Simulation summary

PBEsol predicts that K2PdF3Cl [Amm2] has a theoretical max. energy gap near EF of 1.905 eV and a theoretical HOMO-LUMO energy gap ΔEHL of 1.370 eV. PET-OMAD-S (machine-learned potential) gives a Ga dopant on a Si site (Ga(Si)) (site 2 of 2) in SnSiGe2 [P-4m2] (1 in 6) a substitution energy of -0.07 eV.